Calculated properties

Ti-Fe-Al compound Ti2FeAl3 (P63/mmc, no. 194) / DFT-r2SCAN / titanium electric field gradient (Vzz) 0.30 ×10²¹ V/m² / EFG asymmetry parameter η at the Ti site 0.62 / magnitude of the Ti quadrupole coupling constant 1.78 MHz / highest Ti NQR frequency 0.366 MHz / iron electric field gradient (Vzz) -0.86 ×10²¹ V/m² / EFG asymmetry parameter η at the Fe site 0.88
Co3S8 (cobalt sulfide) (R-3, no. 148) / DFT-r2SCAN / B0 101 GPa
Y6Si2TeS3 (C2/m, no. 12) / DFT-r2SCAN / ε2^inter(0.5 eV) 3.7 / ε2^inter(0.75 eV) 10 / ε2^inter(1 eV) 8.5 / ε2^inter(1.25 eV) 9.3 / ε2^inter(1.5 eV) 9.2 / ε2^inter(2 eV) 8.3
Ba3PaV2O9 (barium protactinium vanadium oxide) (Cm, no. 8) / r2SCAN+U / magnetic polarization J 0.17 T
Nb2V4Zn3N3 (niobium vanadium zinc nitride) (C2/c, no. 15) / DFT-r2SCAN / Fermi-level density of states 0.49 per eV per atom
Hf-Pd-Pt compound HfPd6Pt (P4/mmm, no. 123) / DFT-r2SCAN / ε2^inter(3 eV) 17 / ε2^inter(5 eV) 7.2
Ta-V-Mo compound Ta2V3Mo6 (C2/m, no. 12) / DFT-r2SCAN / worst-axis ρ0λ 13.8 ×10⁻¹⁶ Ω m²
La2Ir5P2 (lanthanum iridium phosphide) (P4/mmm, no. 123) / DFT-r2SCAN / volume per atom 17.6 Å³/atom
C11H17NO3S (P-1, no. 2) / DFT-r2SCAN / band gap Eg neglecting spin-orbit coupling (r2SCAN) 4.21 eV
Mg-Au-Al compound MgAu4Al2 (P63/mmc, no. 194) / DFT-r2SCAN / magnitude of the Al quadrupole coupling constant 6.60 MHz / highest Al NQR frequency 1.98 MHz
ZnNiAlO4 (C2/c) / r2SCAN+U / zinc 3d occupation number per atom 9.9 / barycentre of the filled part of the Zn 3d band referenced to the valence band edge Ev -4.98 eV / aluminum 3p occupation number per atom 0.6 / barycentre of the filled part of the Al 3p band referenced to the valence band edge Ev -4.99 eV / nickel 3d occupation number per atom 8.1 / barycentre of the filled part of the Ni 3d band referenced to the valence band edge Ev -3.57 eV
Tl2BaPaF8 (thallium barium protactinium fluoride) (I-4m2, no. 119) / DFT-r2SCAN / net magnetic moment μ 0.08 μB per atom